First-principles data

When a surface Ru atom (bonded to 6 Al and 4 Ru, and to F of the adsorbate; 0.1 Å above the adsorbate-free surface's top heavy atom) beside intact adsorbed CF3 on bare RuAl(110) (coverage 1.00 per nm²) is calculated with PBEsol ΔSCF on r²SCAN+rVV10 geometries (remark: its lab check passed, but had no case like this; at best metastable, as a reacted form is lower), the Ru 3d5/2 relative binding energy (substrate line set to zero) is -0.05 eV.